Relaxed structures from a DFT study of HCN adsorbed on Al/Co-terminated CoAl(110) precovered with 2.2 I per nm²

They can include metastable forms and reference structures, such as a clean host or a free molecule. Learned potentials proposed many of the starting structures, and made any amorphous part.

A slab (Al32CCo32HI2N), relaxed in rev-vdW-DF2 with the first 32 atoms held:
69
Lattice="9.8332 0 0 -3.2777 9.2708 0 0 0 22.5" pbc="T T F"
Al 0 0 6
Co 2.458 0 6
Al 4.917 0 6
Co 7.375 0 6
Co -0.819 2.318 6
Al 1.639 2.318 6
Co 4.097 2.318 6
Al 6.555 2.318 6
Al -1.639 4.635 6
Co 0.819 4.635 6
Al 3.278 4.635 6
Co 5.736 4.635 6
Co -2.458 6.953 6
Al 0 6.953 6
Co 2.458 6.953 6
Al 4.917 6.953 6
Co 0.819 1.159 8.007
Al 3.278 1.159 8.007
Co 5.736 1.159 8.007
Al 8.194 1.159 8.007
Al 0 3.477 8.007
Co 2.458 3.477 8.007
Al 4.917 3.477 8.007
Co 7.375 3.477 8.007
Co -0.819 5.794 8.007
Al 1.639 5.794 8.007
Co 4.097 5.794 8.007
Al 6.555 5.794 8.007
Al -1.639 8.112 8.007
Co 0.819 8.112 8.007
Al 3.278 8.112 8.007
Co 5.736 8.112 8.007
Co 2.455 0.006 9.996
Al 4.916 0.001 10.02
Co 7.374 0.013 10.037
Al 1.637 2.32 10.005
Co 4.096 2.316 10.013
Al 6.552 2.32 9.977
Co 9.001 2.314 10.037
Al -1.64 4.636 10.02
Co 0.821 4.632 9.993
Al 3.261 4.647 10.042
Co 5.737 4.637 10.013
Al -0.002 6.954 9.987
Co 2.462 6.952 9.993
Al 4.914 6.954 10.005
Co 7.368 6.954 9.996
Al -3.261 9.259 10.047
Co -0.779 5.848 11.928
Co 0.782 8.057 11.928
Co 0.903 1.218 11.99
Co 5.786 1.291 12.011
Co 2.393 3.432 11.989
Co 7.267 3.385 12.011
Al -0.074 3.542 12.045
Al 4.794 3.564 12.038
Co 4.117 5.871 11.989
Co 5.707 8.014 11.99
Al 3.191 8.16 12.045
Al 8.375 1.031 12.122
Al 3.356 1.095 12.062
Al 6.642 5.741 12.062
Al 1.655 5.783 12.13
Al -1.656 8.124 12.126
N 7.193 1.868 13.305
C 6.13 2.619 13.488
I 1.681 2.306 14.245
I 4.947 6.912 14.245
H 5.746 2.89 14.482

A slab (Al32CCo32HI2N), relaxed in rev-vdW-DF2 with the first 32 atoms held:
69
Lattice="9.8332 0 0 -3.2777 9.2708 0 0 0 22.5" pbc="T T F"
Al 0 0 6
Co 2.458 0 6
Al 4.917 0 6
Co 7.375 0 6
Co -0.819 2.318 6
Al 1.639 2.318 6
Co 4.097 2.318 6
Al 6.555 2.318 6
Al -1.639 4.635 6
Co 0.819 4.635 6
Al 3.278 4.635 6
Co 5.736 4.635 6
Co -2.458 6.953 6
Al 0 6.953 6
Co 2.458 6.953 6
Al 4.917 6.953 6
Co 0.819 1.159 8.007
Al 3.278 1.159 8.007
Co 5.736 1.159 8.007
Al 8.194 1.159 8.007
Al 0 3.477 8.007
Co 2.458 3.477 8.007
Al 4.917 3.477 8.007
Co 7.375 3.477 8.007
Co -0.819 5.794 8.007
Al 1.639 5.794 8.007
Co 4.097 5.794 8.007
Al 6.555 5.794 8.007
Al -1.639 8.112 8.007
Co 0.819 8.112 8.007
Al 3.278 8.112 8.007
Co 5.736 8.112 8.007
Co 7.372 0.003 10.012
Al 1.641 2.314 9.971
Co 4.118 2.317 10.03
Al 6.559 2.318 9.978
Co 9.006 2.325 10.005
Al -1.632 4.627 10.05
Co 0.804 4.642 9.996
Al 3.267 4.638 10.024
Co 5.734 4.622 10.034
Co -2.452 6.947 10.001
Al 0.001 6.951 10.017
Co 2.453 6.959 10.004
Al 4.919 6.954 10.001
Al -3.269 9.268 10.019
Co -0.803 9.262 9.995
Al 4.909 0.008 10.051
Co 0.881 1.223 11.915
Co 2.367 3.403 11.913
Co 5.854 1.26 12.009
Co 7.319 3.342 12.013
Al 6.625 5.74 12.032
Co -0.788 5.853 12.008
Co 4.12 5.889 11.978
Co 5.716 8.045 11.981
Co 0.77 8.059 12.007
Al 3.203 8.175 12.046
Al 3.307 1.146 12.118
Al 8.329 1.084 12.054
Al -0.04 3.486 12.133
Al 4.712 3.594 12.145
Al 1.702 5.726 12.059
Al -1.706 8.179 12.059
N 5.922 2.78 13.315
C 6.97 2.014 13.502
I 4.887 6.983 14.223
I 0.035 6.931 14.252
H 7.354 1.741 14.496
